[GGA-PBEsol] carbon (C), freestanding sheet, +2% in-plane biaxial strain: lattice constant a = 2.508 Å, distance between the outermost atomic planes = 0.000 Å
[r²SCAN] Hf4CN (#65), vanadium-on-Hf substitution (next to 1 C and 2 N), 25% V-doped: lattice constant a = 7.101 Å, lattice parameter b = 7.615 Å, lattice parameter c = 3.205 Å, ⟨d⟩ from the doped site to its 3 NNs = 2.050 Å, change in average atomic volume = -8.145 %